Calculated properties

| compound | symmetry | system | functional | remark | result |
|---|---|---|---|---|---|
| sodium bismuth tetrafluoride (NaBiF₄) | R-3m | (11-20) slab, 8.2 Å film | PBE | - | E_surf 0.23 J m⁻² |
| SnGeSi₂O₈ | C2 | - | r2SCAN+rVV10 | - | computed max. energy gap near E_F 4.050 eV; computed electronic gap between occupied and empty levels 4.050 eV |
| HfTiGe₂Si₂ (110) | F222 | 4.3 Å film | PET-OMat-S (machine-learned potential) | - | E_surf 1.08 J m⁻² |
| In₂GaAl₃As₆ (indium gallium aluminum arsenide) | C2/m | neutral vacant aluminum site (VAl) (site 2 of 2), 36-atom cell, from the pure elements | LDA | - | formation energy E_f 1.40 eV |
| CdZn₃O₄ (cadmium zinc oxide) | Pm | tin dopant on a zinc site (SnZn) (site 2 of 3), under -1.5% of biaxial strain in the (001) plane (on the ordered crystal's own axes), 1 in 12 | PBE | - | unit-cell edge length a 5.370 Å; cell length b 3.305 Å; lattice parameter c 6.019 Å; average distance from the dopant site to its 4 nearest neighbors 2.107 Å; ΔV_atom/V_atom 1.095 % |
| Si₃C₂Ge (100) | Imm2 | 7.8 Å film | PBEsol | - | E_surf 1.64 J m⁻² |
| PbSn₄Se₅ (lead tin selenide) | I4/mmm | (100) slab, 8.5 Å film | HSE03 | - | computed minimum direct band gap 1.161 eV |
| C54 titanium disilicide (001) | - | 10.6 Å film | PET-OMat-S (machine-learned potential) | - | E_surf 1.71 J m⁻² |
| smithsonite (zinc(II) carbonate) | R-3c | - | LDA | - | CBM effective mass 0.70 m_e |
| 4H-cadmium(II) iodide | - | two-dimensional (2D) nanosheet, 2 layers | r2SCAN+D3(BJ) | - | hole effective mass (harmonic mean over directions) 0.647 m_e |
| Mg₃H₂Cl₄ | I4/mmm | neutral vacant magnesium site (VMg) (6-fold site), 36-atom cell, from the pure elements | PBEsol | - | formation energy E_f 5.47 eV |
| cubic Laves phase MgCu₂ | - | platinum dopant on a copper site (PtCu), 1 in 16 | PW91 | doubtful: it includes the strain energy of another functional's geometry | substitutional energy -1.18 eV |